crystal	space group	method	B_0 [GPa]
Nb2 P4 Ti1 W1	Pmm2	PBEsol	201
As1 Bi4 Ga1 In4	Imm2	PBEsol	40
PbGe2Si5	Pmm2	MACE-MPA-0 (machine-learned potential)	67
Al1 Pt6 Ta1	P4/mmm	EAM (force field)	221
Mg2AuN	R3m	PET-MAD-S 1.6 (machine-learned potential)	89
ordered Mg₀.₇₅Zn₀.₂₅S₀.₅Te₀.₅	R3m	PET-OMat-S (machine-learned potential)	43
Ag1 Al6	C2/m	MACE-MPA-0 (machine-learned potential)	83
Ga1 I5 Rb4	I4	PBEsol	11
Ca1 Pt3 Sr1 Zn1	R3m	HSE06	108
Ba2 H2 Se1	I4/mmm	PBEsol	38
ordered Cd₀.₅Hg₀.₂₅Zn₀.₂₅Se	P4̄m2	PBEsol	55
C1 In2 N1 Sc4	P3̄m1	PET-MAD-S 1.6 (machine-learned potential)	81
ordered Cd₀.₆Hg₀.₄Se₀.₄Te₀.₆	R3m	Stillinger-Weber (force field)	46
Ag1 In3 Ir1 Ti3	P6̄	PET-MAD-S 1.6 (machine-learned potential)	117
Hg1 Y1	Pm3̄m	LDA	81
Hf1 Nb1 Sn1	I4/mmm	PBEsol	138
KLuO2	P63/mmc	PBEsol	93
La1 Y3	P6̄m2	PBEsol	37
ordered In₀.₇₅Al₀.₂₅Sb	I4̄2m	PET-OMAD-S (machine-learned potential)	43
Cu1 Mo4 Pt3	Cmm2	PET-OMat-S (machine-learned potential)	248
Ca2Al2O5	Fmmm	SevenNet-l3i5 (machine-learned potential)	126
ordered Cd₀.₂₅Zn₀.₇₅Se₀.₅Te₀.₅	Cm	PBEsol	53
Ag2 Ir2 Ni1	R3̄m	PET-OMat-S (machine-learned potential)	181
CaZrBi2	R-3m	PET-OMat-S (machine-learned potential)	48
Au1 B4 Ba2 Pt2 Rh1	C222	HSE06	87
Au2 In1 Pd3	P6̄m2	PBEsol	146
Cu2 S4 Ti1 Zn1	I4̄2m	AM05	80
B1 C1 Nb1 Ta1 W2	P1	PBEsol	273
PtRh	Pmmn	r²SCAN	277
Ag1 Cd2 Ga1 Se4	I4̄2m	PET-OMat-S+D3(BJ) (machine-learned potential)	52
Au2 Cd2 Mg1 Y1	P3̄m1	PBEsol	84
Ag1 Al1 Se1 Te1	I2₁2₁2₁	PET-MAD-S 1.6 (machine-learned potential)	49